Calculated properties

[r²SCAN] Mn4Ir2Rh4Pt2AlGa3 (space group Fmm2) (remark: doubtful: it includes the strain energy of another functional's geometry): excess enthalpy over a mechanical mixture of P-4m2 Mn2IrRh2PtAl2 and P-4m2 Mn2IrRh2PtGa2 = -0.675 meV/atom
[MACE-MPA-0 (machine-learned potential)] Sc4Sb3Se (space group Pmm2), neutral missing Se atom (v_Se), 32-atom cell, from the pure elements: formation energy E_f = 4.49 eV
[GGA-PBEsol] Ga2AlN2P (space group Imm2), (100) surface, 8.5 Å film: surface energy per unit area = 1.05 J m⁻²
[r²SCAN] Ir3Pt (space group P4/mmm), Pd-on-Pt substitution (Pd_Pt), 1 in 8: DOS near EF (about ±0.4 eV) = 1.018 states/eV per atom
[HSE06] NaBeP (space group P63/mmc): calculated direct band gap = 2.461 eV
[SCAN+rVV10] (010) YAsS surface (space group Pnma), 9.4 Å film (remark: doubtful): work function φ = 4.61 eV
[GGA-PBEsol] Mn6Co5Pt (space group Immm), neutral Co vacancy (site 2 of 3), 24-atom cell: DOS near EF (about ±0.4 eV) = 0.882 states/eV per atom, spin polarisation near the Fermi level = 68.07 %, M_tot per cell = 47.37 μ_B, highest spin moment of any atom = 3.030 μ_B
[r²SCAN] (11-20) LaAg2Zn surface (space group R-3m), 4.6 Å film: DOS near EF (about ±0.2 eV) = 0.924 states/eV per atom
[rev-vdW-DF2] Sn3PtSSe7 (space group P1), Te-on-Se substitution (Te_Se) (site 7 of 7), 1 in 14: energy of substitution = 0.60 eV
[TM] (001) ScBiO3 surface (space group P21/c), 7.5 Å film (remark: doubtful: it includes the strain energy of another functional's geometry): surface energy per unit area = 0.62 J m⁻²
[r²SCAN] (010) Cd2HgO3 surface (space group Imm2), 16.2 Å film: average nearest-neighbour interatomic distance = 2.172 Å, vertical distance between the film's topmost and bottommost nuclei = 14.66 Å, shortest interatomic distance = 2.081 Å
[vdW-DF-cx] (100) HfPtZn surface (space group Cmcm), 8.6 Å film (remark: doubtful: it includes the strain energy of another functional's geometry): surface energy per unit area = 2.42 J m⁻²
[PBEsol+DMFT] Ni6ZnSn (space group P-6m2), Ag-on-Ni substitution (Ag_Ni) (site 2 of 2), 1 in 18: highest long-lived on-site d-electron moment in the paramagnetic (PM) phase = 0.171 μ_B, largest unscreened (instantaneous) d-shell local moment = 0.990 μ_B
[HSE06] (110) TaMo10 surface (space group C2/m), 8.3 Å film: work function φ = 4.04 eV
[HSE06] Sc2ZnGa, (110) film, about 9 Å thick, with Au for the outermost Ga: work function φ = 3.82 eV
[GGA-PBEsol] (010) Ag2HgSiS3Te surface (space group Cm), 4.0 Å film: VBM depth below vacuum = 5.47 eV
[r2SCAN+D3(BJ)] K2AlH5 (space group P4/mmm), neutral missing H atom (v_H) (2-fold site), 32-atom cell, from the pure elements: formation energy E_f = 1.43 eV
[LDA] zircon (ZrSiO4), As-on-Si substitution (As_Si), 1 in 6: calculated largest spacing between adjacent energy levels near the Fermi level = 2.670 eV, calculated gap between the highest occupied and lowest unoccupied levels = 0.000 eV; vs measured: undoped ZrSiO4 (body-centred tetragonal, I41/amd): band gap 6.5 eV (approximate experimental value)
[r²SCAN] Ta3Si5C8 (space group Pm), Ga-on-Si substitution (Ga_Si) (site 4 of 5), 1 in 10: DOS near EF (about ±0.4 eV) = 0.345 states/eV per atom
[MS2] (11-20) ScInSe2 surface (space group R-3m), 7.7 Å film: VBM depth below vacuum = 4.64 eV
[HSE06] (010) Ca3Mg2In3 surface (space group Immm), 9.8 Å film (remark: doubtful: it includes the strain energy of another functional's geometry): surface energy per unit area = 0.60 J m⁻²
[r2SCAN+D3(BJ)] YZrP2 (space group R-3m), neutral interstitial Zr (Zr_i), 28-atom cell, from the pure elements: formation energy E_f = 5.32 eV
[LAK] Sc8Te7Se5 (space group P1) (remark: doubtful: it includes the strain energy of another functional's geometry): ΔEf = -1.49 eV/atom
[PET-OMat-S+D3(BJ) (machine-learned potential)] Ga4Ge4Te3S (space group Pm): volume = 26.4 Å^3/atom
[r²SCAN] (100) IrIn3 surface (space group Pnma), 7.5 Å film: work function φ = 4.14 eV
[r²SCAN] CoAl2 (space group Fm-3m): lattice parameter along the a axis = 5.607 Å, ρ = 4.253 g/cm^3, average nearest-neighbour interatomic distance = 2.428 Å, mean separation ⟨d⟩ between aluminum and its 4 closest neighbors = 2.428 Å
[HSE06] PtNi2Ga (space group I-4m2), (100) surface, 3.7 Å film (remark: doubtful: it includes the strain energy of another functional's geometry): surface energy per unit area = 1.95 J m⁻²
[rev-vdW-DF2] WMo3S4Te4 (space group Cm): calculated largest spacing between adjacent energy levels near the Fermi level = 0.559 eV, calculated gap between the highest occupied and lowest unoccupied levels = 0.559 eV
[r²SCAN] (10-10) Y3Au2Ag3 surface (space group P-62m), 6.4 Å film: DOS near EF (about ±0.2 eV) = 0.696 states/eV per atom
[r2SCAN+SOC] Ca2YAu3 (space group Cmmm): DOS near EF (about ±0.2 eV) = 0.526 states/eV per atom
[GGA-PBEsol] alpha-cristobalite GeO2 (space group P41212), Li substituting for Ge, 1 in 8: calculated largest spacing between adjacent energy levels near the Fermi level = 2.876 eV, calculated gap between the highest occupied and lowest unoccupied levels = 0.000 eV; vs measured: undoped GeO2 (amorphous): optical gap 5.6 eV (absorption edge, fused glass)
[GGA-PBEsol] (100) BaPtSi3 surface (space group I4mm), 8.8 Å film (remark: doubtful): DOS near EF (about ±0.2 eV) = 0.394 states/eV per atom